* Hf₂Cu₂Sn (Cmmm): r2SCAN first-neighbor distance r(Cu–Cu) 2.46 Å, nearest-neighbour Cu–Sn distance 2.61 Å, nearest-neighbour Hf–Cu distance 2.72 Å
* Ni₅GaS (P4/mmm): r2SCAN nearest-neighbour Ni–S distance 2.23 Å, nearest-neighbour Ni–Ga distance 2.51 Å, first-neighbor distance r(Ni–Ni) 2.51 Å